Q: What does LDA give for intermetallic TaIrNi (space group Imm2, #44) (remark: doubtful: it includes the strain energy of another functional's geometry)?
A: The ΔEf is -0.44 eV/atom.

Task: estimate the RPA@r2SCAN result for intermetallic Pd4AgAu3 (space group R-3m, #166).
Answer: ΔEf -0.09 eV/atom

Task: estimate the HSE06 result for the aluminum gallium nitride Al3GaN4 (space group Amm2, #38).
Answer: ΔEf -1.23 eV/atom

Q: What does LAK give for intermetallic SrLaAgSn (space group F-43m, #216)?
A: The ΔEf is -0.54 eV/atom.

Q: What does PET-OMAD-S (machine-learned potential) give for HgMg2S2Se (space group R3m)?
A: The ΔEf is -0.98 eV/atom.

Task: estimate the r²SCAN result for vacancy-ordered double perovskite Rb2SnCl6 (space group Fm-3m).
Answer: ΔEf -1.76 eV/atom
In the lab, Rb2SnCl6 (Fm-3m) shows a formation enthalpy of -1529 kJ/mol (single crystal, 298 K).

Task: estimate the PBEsol result for intermetallic LaNi3Cu2 (space group Cmmm, #65).
Answer: ΔEf -0.25 eV/atom
When LaNi3Cu2 (P6/mmm) is measured, the formation enthalpy is -0.2216 eV/atom (298 K).

Q: What does SOGGA give for the sodium thallium oxide NaTlO2 (space group R3m, #160)?
A: The ΔEf is -1.06 eV/atom.

Task: estimate the PBEsol+D3 result for the potassium cadmium arsenide KCdAs (space group P4/nmm, #129) (remark: doubtful: it includes the strain energy of another functional's geometry).
Answer: ΔEf -0.42 eV/atom

Q: What does r²SCAN give for ZrTiFe4 (space group F-43m) (remark: doubtful)?
A: The ΔEf is -0.21 eV/atom.

Task: estimate the LAK result for ScAgCuAl (space group F-43m).
Answer: ΔEf -0.26 eV/atom

Task: estimate the r2SCAN+SOC result for AlGa2NAs2 (space group P3m1, #156).
Answer: ΔEf -0.25 eV/atom